First-principles data

Task: estimate the DFT (LDA) result for Al$_{3}$As$_{2}$Sb (space group No. 44).
Answer: calculated direct gap E$_{g}$,dir 1.132 eV

Q: What does DFT-PBEsol give for ScPb$_{2}$TaO$_{6}$ (space group No. 38)?
A: The calculated direct gap E$_{g}$,dir is 2.793 eV.

Task: estimate the DFT-PBEsol result for Ca$_{2}$AsCl (space group No. 156).
Answer: calculated direct gap E$_{g}$,dir 1.715 eV

Task: estimate the PBE+D3(BJ) result for Al$_{2}$SbAs (space group No. 156) (at the lattice parameters of Ga$_{2}$SbAs).
Answer: calculated direct gap E$_{g}$,dir 0.346 eV

Q: What does PBEsol+D3(BJ) give for spinel magnesium gallate?
A: The calculated direct gap E$_{g}$,dir is 3.291 eV.

Q: What does DFT-PBE give for Ba$_{2}$Sc$_{4}$HfZrO$_{12}$ (space group No. 6)?
A: The calculated direct gap E$_{g}$,dir is 3.679 eV.

Task: estimate the DFT-PBEsol result for zirconium silicate (space group No. 65).
Answer: calculated direct gap E$_{g}$,dir 1.157 eV

Task: estimate the HSE06@PBE result for Ge2STe (space group R3m).
Answer: calculated direct gap E$_{g}$,dir 0.510 eV

Task: estimate the rVV10 result for inverse spinel magnesium orthostannate (space group No. 74).
Answer: calculated direct gap E$_{g}$,dir 2.664 eV

In the lab, CdTe (F-43m) shows a band gap of 1.45 eV (cubic).
Task: estimate the GW (G0W0 from LDA) result for cadmium telluride.
Answer: calculated direct gap E$_{g}$,dir 1.404 eV

Task: estimate the revPBE result for HfZr$_{2}$GeO$_{8}$ (space group No. 8) (at the lattice parameters of HfTi$_{2}$GeO$_{8}$).
Answer: calculated direct gap E$_{g}$,dir 4.372 eV

Q: What does MS2 give for GeSnO$_{4}$ (space group No. 109)?
A: The calculated direct gap E$_{g}$,dir is 1.123 eV.

Task: estimate the r2SCAN+rVV10 result for Ge$_{2}$Sc$_{2}$S$_{5}$ (space group No. 164).
Answer: calculated direct gap E$_{g}$,dir 1.089 eV

Q: What does PBE+D3 give for bismuth chloride (space group No. 221) ((001) plane strained biaxially by +2%, remaining dimensions unchanged)?
A: The calculated direct gap E$_{g}$,dir is 1.146 eV.

Q: What does HSE06@PBE give for Cs$_{6}$OCl$_{4}$ (space group No. 167) ((0001) plane strained biaxially by +2%, remaining dimensions unchanged)?
A: The calculated direct gap E$_{g}$,dir is 3.264 eV.

Q: What does HSE06@PBE give for orthorhombic barium iodide?
A: The calculated direct gap E$_{g}$,dir is 4.415 eV.